Calculated properties

DyFe2O6 (space group P-31m) by DFT-PBEsol -> formation energy -1.92 eV/atom
Nb₂ZnC (space group P6₃/mmc) by PET-OMAD-S (machine-learned potential) -> formation energy -0.42 eV/atom
Sr₂GeSe₄ (space group P2₁/m) by DFT-PBEsol -> formation energy -1.28 eV/atom
MnPd₂ (space group C2/m) by BLYP (remark: not the ground state; doubtful: it includes the strain energy of another functional's geometry) -> formation energy -0.22 eV/atom
Rb2LiGaF6 (space group Fm-3m) by rev-vdW-DF2 -> formation energy -2.91 eV/atom
YAl₃C₃ (space group P6₃/mmc) by DFT-PBEsol -> formation energy -0.34 eV/atom
CuBiZrS₄ (space group Imma) by DFT-HSE06 -> formation energy -0.95 eV/atom
In₄N₃As (space group Pmm2) by DFT-HSE06 (remark: doubtful: it includes the strain energy of another functional's geometry) -> formation energy 0.12 eV/atom
Cr3Si-type V₃As by MS1 -> formation energy -0.53 eV/atom
CaCdZn5Se7 (space group R3m) by DFT (LDA) (remark: doubtful: it includes the strain energy of another functional's geometry) -> formation energy -0.75 eV/atom
FrBiCl6 (space group R-3) by DFT-PBEsol -> formation energy -0.98 eV/atom
Pb3Sn2S3Se2 (space group R3m) by DFT-PBEsol -> formation energy -0.51 eV/atom